Computed values

Q: What does BEEF-vdW give for La₂CI₂ (P-3m1)?
A: The elastic tensor component C13 is 6.70 GPa, the elastic tensor component C33 is 23.32 GPa, the elastic tensor component C44 is 3.40 GPa and the Poisson's ratio (Voigt–Reuss–Hill average) is 0.307.

Q: What does r2SCAN give for Ba₂BiI (R-3m)?
A: The elastic tensor component C13 is 14.16 GPa, the elastic tensor component C33 is 26.57 GPa, the elastic tensor component C44 is 14.14 GPa, the Poisson's ratio (Voigt–Reuss–Hill average) is 0.255, the longitudinal wave velocity of the polycrystalline aggregate is 2.621 km s⁻¹ and the aggregate shear-wave velocity VS is 1.502 km s⁻¹.